Relaxed structures from a DFT study of Ga on Ge's site next to interstitial F in Ge (Fd-3m); at the measured lattice

They can include metastable forms, forms that only their symmetry keeps from distorting, and reference structures, such as a clean host or a free molecule. Many lattices were held, and may come from another functional. Learned potentials proposed many of the starting structures, and made any amorphous part.

A supercell with the defect (1 F, 1 Ga and 215 Ge atoms), relaxed in r2SCAN:
217
Lattice="-16.9712 0.0001 0 -0.0001 16.9732 0 0 0 -16.9735" pbc="T T T"
F -0.436 11.49 -16.818
Ge -10.587 0.721 -16.258
Ge -4.95 0.7 -16.258
Ge -13.431 3.527 -16.262
Ge -7.786 3.517 -16.263
Ge -2.13 3.522 -16.264
Ge -16.267 6.344 -16.268
Ge -5.014 6.306 -16.26
Ge -10.596 6.351 -16.259
Ge -2.247 9.05 -16.273
Ge -13.414 9.191 -16.255
Ge -7.79 9.189 -16.265
Ge -10.609 12.033 -16.253
Ge -4.957 12.009 -16.277
Ge -7.774 14.847 -16.261
Ge -13.393 14.896 -16.271
Ge -16.26 0.706 -16.248
Ge -2.092 14.839 -16.247
Ga -15.934 12.36 -15.921
Ge -6.361 2.118 -14.85
Ge -3.545 4.939 -14.856
Ge -12.005 7.77 -14.854
Ge -6.365 7.787 -14.851
Ge -0.694 7.775 -14.864
Ge -3.519 10.618 -14.871
Ge -6.353 13.435 -14.855
Ge -3.526 16.259 -14.864
Ge -12.005 2.131 -14.844
Ge -0.706 2.123 -14.841
Ge -14.842 4.943 -14.849
Ge -9.177 4.948 -14.848
Ge -14.784 10.59 -14.807
Ge -9.191 10.614 -14.848
Ge -12.016 13.453 -14.84
Ge -14.832 16.279 -14.837
Ge -9.179 16.271 -14.846
Ge -0.664 13.56 -14.732
Ge -2.124 6.365 -13.452
Ge -2.092 12.041 -13.451
Ge -13.424 0.721 -13.428
Ge -7.769 0.708 -13.427
Ge -2.125 0.704 -13.432
Ge -16.264 3.538 -13.427
Ge -10.6 3.547 -13.427
Ge -4.958 3.534 -13.431
Ge -13.435 6.368 -13.438
Ge -7.78 6.376 -13.431
Ge -16.254 9.203 -13.44
Ge -10.608 9.199 -13.433
Ge -4.933 9.201 -13.447
Ge -13.399 12.019 -13.397
Ge -7.772 12.026 -13.437
Ge -4.936 14.846 -13.443
Ge -10.598 14.86 -13.427
Ge -16.252 14.952 -13.335
Ge -14.84 2.136 -12.012
Ge -9.185 2.127 -12.019
Ge -3.542 2.119 -12.026
Ge -12.018 4.964 -12.018
Ge -6.367 4.957 -12.025
Ge -0.715 4.953 -12.027
Ge -14.864 7.771 -12.028
Ge -9.196 7.788 -12.021
Ge -3.525 7.785 -12.033
Ge -11.993 10.617 -11.994
Ge -6.352 10.613 -12.033
Ge -0.696 10.621 -12.029
Ge -9.178 13.445 -12.018
Ge -3.528 13.425 -12.035
Ge -14.834 13.454 -12.009
Ge -12.011 16.278 -12.013
Ge -6.35 16.262 -12.028
Ge -0.707 16.334 -11.956
Ge -10.6 0.716 -10.597
Ge -4.952 0.704 -10.608
Ge -16.253 0.75 -10.564
Ge -13.431 3.549 -10.598
Ge -7.78 3.543 -10.604
Ge -2.126 3.53 -10.613
Ge -16.268 6.356 -10.606
Ge -10.613 6.378 -10.602
Ge -4.946 6.367 -10.622
Ge -13.446 9.195 -10.621
Ge -7.77 9.197 -10.619
Ge -2.112 9.2 -10.62
Ge -16.259 12.038 -10.608
Ge -10.589 12.03 -10.595
Ge -4.949 12.029 -10.614
Ge -13.423 14.86 -10.594
Ge -7.766 14.859 -10.604
Ge -2.124 14.851 -10.613
Ge -12.018 2.131 -9.186
Ge -6.369 2.118 -9.197
Ge -0.708 2.145 -9.171
Ge -3.543 4.945 -9.208
Ge -14.853 4.957 -9.184
Ge -9.203 4.954 -9.195
Ge -12.037 7.788 -9.197
Ge -6.366 7.773 -9.208
Ge -0.707 7.78 -9.203
Ge -14.846 10.617 -9.202
Ge -9.185 10.606 -9.201
Ge -3.536 10.607 -9.21
Ge -12.005 13.447 -9.186
Ge -6.358 13.439 -9.196
Ge -0.704 13.449 -9.196
Ge -14.839 16.28 -9.182
Ge -9.184 16.271 -9.189
Ge -3.539 16.261 -9.2
Ge -13.431 0.717 -7.765
Ge -7.78 0.71 -7.769
Ge -2.125 0.699 -7.785
Ge -16.266 3.548 -7.765
Ge -10.614 3.545 -7.768
Ge -4.955 3.529 -7.785
Ge -13.446 6.376 -7.772
Ge -7.786 6.363 -7.785
Ge -2.129 6.36 -7.796
Ge -16.265 9.196 -7.791
Ge -10.614 9.195 -7.79
Ge -4.956 9.189 -7.797
Ge -13.429 12.025 -7.787
Ge -7.788 12.026 -7.797
Ge -2.128 12.025 -7.794
Ge -16.262 14.86 -7.778
Ge -10.6 14.86 -7.768
Ge -4.953 14.855 -7.778
Ge -14.852 2.133 -6.358
Ge -9.202 2.122 -6.361
Ge -3.542 2.109 -6.373
Ge -6.374 4.942 -6.373
Ge -0.723 4.949 -6.371
Ge -12.036 4.957 -6.361
Ge -14.855 7.794 -6.359
Ge -9.208 7.775 -6.374
Ge -3.545 7.769 -6.384
Ge -12.015 10.617 -6.371
Ge -6.397 10.597 -6.403
Ge -0.713 10.609 -6.383
Ge -14.84 13.443 -6.375
Ge -9.177 13.445 -6.366
Ge -3.539 13.434 -6.374
Ge -12.016 16.274 -6.354
Ge -6.365 16.264 -6.359
Ge -0.712 16.264 -6.366
Ge -16.267 0.708 -4.958
Ge -2.129 3.52 -4.958
Ge -16.269 6.348 -4.966
Ge -4.959 6.354 -4.961
Ge -7.794 9.186 -4.964
Ge -2.135 9.186 -4.976
Ge -16.265 12.022 -4.971
Ge -10.596 12.029 -4.962
Ge -5.014 12.028 -5.008
Ge -10.612 0.713 -4.935
Ge -4.946 0.693 -4.946
Ge -13.445 3.544 -4.938
Ge -7.787 3.528 -4.948
Ge -10.623 6.366 -4.948
Ge -13.431 9.207 -4.945
Ge -2.119 14.837 -4.947
Ge -13.433 14.85 -4.947
Ge -7.778 14.858 -4.936
Ge -0.724 7.749 -3.57
Ge -6.385 7.764 -3.554
Ge -3.635 10.582 -3.636
Ge -12.037 2.122 -3.528
Ge -6.367 2.107 -3.541
Ge -0.71 2.114 -3.54
Ge -9.209 4.943 -3.54
Ge -3.545 4.934 -3.549
Ge -14.857 4.957 -3.523
Ge -12.022 7.791 -3.527
Ge -14.843 10.636 -3.542
Ge -9.196 10.607 -3.547
Ge -12.007 13.437 -3.546
Ge -6.365 13.438 -3.528
Ge -0.69 13.428 -3.54
Ge -14.862 16.262 -3.546
Ge -9.195 16.27 -3.527
Ge -3.524 16.257 -3.532
Ge -2.247 12.015 -2.265
Ge -16.226 9.14 -2.177
Ge -13.447 0.697 -2.119
Ge -7.772 0.696 -2.113
Ge -2.113 0.696 -2.114
Ge -16.269 3.523 -2.118
Ge -10.615 3.526 -2.115
Ge -4.957 3.519 -2.125
Ge -2.136 6.339 -2.131
Ge -13.434 6.37 -2.111
Ge -7.794 6.352 -2.129
Ge -10.605 9.201 -2.113
Ge -4.984 9.175 -2.138
Ge -13.419 12.039 -2.12
Ge -7.792 12.021 -2.125
Ge -16.252 14.849 -2.109
Ge -4.933 14.841 -2.111
Ge -10.609 14.855 -2.114
Ge -1.096 10.251 -1.065
Ge -14.85 2.115 -0.7
Ge -9.186 2.118 -0.708
Ge -3.539 2.108 -0.71
Ge -12.018 4.948 -0.7
Ge -6.398 4.915 -0.719
Ge -0.716 4.936 -0.709
Ge -3.636 7.679 -0.733
Ge -14.844 7.775 -0.683
Ge -9.196 7.772 -0.709
Ge -12.015 10.62 -0.702
Ge -6.379 10.602 -0.715
Ge -9.194 13.44 -0.702
Ge -3.519 13.419 -0.697
Ge -14.784 13.489 -0.717
Ge -11.991 16.301 -0.701
Ge -6.354 16.256 -0.702
Ge -0.695 16.263 -0.696
